Calculated properties

1. ordered Cd₀.₄Hg₀.₂Zn₀.₄S (R3m), (112̄0) surface plane, film thickness 4.0 Å: r2SCAN+rVV10 (remark: doubtful: it includes the strain energy of another functional's geometry) surface energy 0.42 J/m²
2. Hf₃TaC₂N₂ (R3̄m): DFT-PBE lattice constant a 3.220 Å, lattice constant c 31.45 Å
3. ordered Sc₀.₇₅Al₀.₂₅N (R3̄m): DFT (LDA) computed smallest direct gap 1.410 eV
4. Zr₄CN₃ (R3̄m): DFT-PBEsol density of states within about 0.4 eV of the Fermi level 0.290 states/eV per atom
5. ScAlN2 (P3m1), neutral Sc vacancy, 36-atom cell, from the pure elements: DFT-r2SCAN (remark: doubtful: it includes the strain energy of another functional's geometry) formation energy 10.07 eV
6. calcium monosilicide, thin film exposing the (001) face, about 8 Å thick, with lanthanum in place of the outermost calcium: DFT-PBEsol density of states within about 0.2 eV of the Fermi level 0.464 states/eV per atom
7. 3R-niobium disulfide (R3m), two-dimensional structure, layer count 1: DFT (LDA) work function 6.29 eV
8. Al₂InB₃Sb₅As (P1): PET-OMat-S (machine-learned potential) bulk modulus 60 GPa
9. NiCo2Si6 (P-3m1), neutral Co vacancy, 36-atom cell: DFT-PBEsol density of states within about 0.4 eV of the Fermi level 0.232 states/eV per atom
10. PdNiGaAs (Pmn21): DFT-r2SCAN volume 14.9 Å³ per atom
11. beta-germanium nitride, neutral V_N (site 2 of 2), 28-atom supercell: PBE+D3 computed widest gap near the Fermi level 0.445 eV, computed gap between filled and empty levels 0.000 eV
12. K₄ZnP₂ (potassium zinc phosphide) (R3̄m): DFT-r2SCAN computed widest gap near the Fermi level 1.337 eV, computed gap between filled and empty levels 1.337 eV
13. CoRhAl intermetallic (P3m1), (112̄0) surface plane, film thickness 6.7 Å: DFT-PBEsol work function 4.36 eV
14. zirconium triselenide (P2₁/m), neutral V_Zr, 32-atom supercell, Se-rich conditions: PBE+D3(BJ) formation energy 2.32 eV
15. SnSi₅ (tin silicide) (I4̄m2): HSE06@PBE computed smallest direct gap 0.854 eV
16. RhCo intermetallic (P6̄m2), (112̄0) surface plane, film thickness 3.9 Å: DFT-PBE density of states within about 0.2 eV of the Fermi level 1.368 states/eV per atom, spin polarisation near the Fermi level -13.91 %, largest spin moment on one atom 2.067 μB